S₃Se₃Ta₂Te₂ (C2), m/n superlattice, m = 2, n = 2; HSE06; density of states within about 0.4 eV of the Fermi level: 0.210 states/eV per atom
AsCuSe (Pnma); r²SCAN; density of states within about 0.4 eV of the Fermi level: 0.128 states/eV per atom
Co₃Ir₃Ti₂ (R3̄m), m/n superlattice, m = 2, n = 2; SOGGA; density of states within about 0.4 eV of the Fermi level: 1.080 states/eV per atom; spin polarisation near the Fermi level: -20.62 %; largest spin moment on one atom: 0.621 μB
MoNbSe₄ (P3m1), m/n superlattice, m = 3, n = 3; r²SCAN+D3(BJ); density of states within about 0.4 eV of the Fermi level: 0.373 states/eV per atom
BiLu₂Sb (R3̄m); r²SCAN; density of states within about 0.4 eV of the Fermi level: 0.127 states/eV per atom
CaCoRuSiGe (P4mm), 2 + 2 superlattice; SCAN; density of states within about 0.4 eV of the Fermi level: 0.576 states/eV per atom
Hf₄SnZn (P4/mmm), m/n superlattice, m = 1, n = 1; vdW-DF3-opt1; density of states within about 0.4 eV of the Fermi level: 0.672 states/eV per atom
ZrHfCrSe (Amm2), 1 + 1 superlattice; r²SCAN (remark: doubtful: a missing or small moment may come from starting with too little spin, or none); density of states within about 0.4 eV of the Fermi level: 0.586 states/eV per atom
PbSnTe₂ (P3̄m1), m/n superlattice, m = 3, n = 3; r²SCAN; density of states within about 0.4 eV of the Fermi level: 0.144 states/eV per atom
Ir₆NbTa (P3̄m1), m/n superlattice, m = 2, n = 2; HSE06; density of states within about 0.4 eV of the Fermi level: 0.270 states/eV per atom
AuPd₂Sn (Fm3̄m); r²SCAN; density of states within about 0.4 eV of the Fermi level: 0.382 states/eV per atom
As₂Cu₂GeSiTe₂ (R3m), m/n superlattice, m = 2, n = 2; r²SCAN; density of states within about 0.4 eV of the Fermi level: 0.264 states/eV per atom
Au₂BaSi₂Sr (P6̄m2), m/n superlattice, m = 1, n = 1; HSE06; density of states within about 0.4 eV of the Fermi level: 0.476 states/eV per atom
AgAuIn₂ (Pmc2₁), m/n superlattice, m = 1, n = 1; PBEsol; density of states within about 0.4 eV of the Fermi level: 0.317 states/eV per atom; highest zone-centre vibration of the computed cell: 158.1 cm⁻¹
Cr₃Ge (P6₃/mmc); optB86b-vdW; density of states within about 0.4 eV of the Fermi level: 1.081 states/eV per atom
BrClCrFIn (Pmm2), m/n superlattice, m = 2, n = 2; PBEsol; density of states within about 0.4 eV of the Fermi level: 0.166 states/eV per atom; spin polarisation near the Fermi level: 98.01 %; largest spin moment on one atom: 3.437 μB
titanium monoselenide (P6̄m2); HSE06; density of states within about 0.4 eV of the Fermi level: 0.168 states/eV per atom
MnNiZr₈ (C2/m), m/n superlattice, m = 2, n = 2; r²SCAN; density of states within about 0.4 eV of the Fermi level: 1.023 states/eV per atom
AlPd₃ (Pm3̄m); PBEsol; density of states within about 0.4 eV of the Fermi level: 0.721 states/eV per atom
Mg4ZnSiAl4 (Pmma), 2 + 2 superlattice; HSE06; density of states within about 0.4 eV of the Fermi level: 0.311 states/eV per atom
FeMoTa₂ (P4/mmm); LDA; density of states within about 0.4 eV of the Fermi level: 0.745 states/eV per atom; spin polarisation near the Fermi level: 8.09 %; shear modulus (Hill average): 86.32 GPa; Young's modulus (Hill average): 232.7 GPa; elastic constant C11: 418.7 GPa; elastic constant C12: 181.2 GPa
Co₂FeRuSc₈ (P422), m/n superlattice, m = 1, n = 1; HSE06; density of states within about 0.4 eV of the Fermi level: 0.691 states/eV per atom
HfNbSi (Ima2); r²SCAN+SOC; density of states within about 0.4 eV of the Fermi level: 0.527 states/eV per atom
GaNY₃ (Pm3̄m); HSE06; density of states within about 0.4 eV of the Fermi level: 0.319 states/eV per atom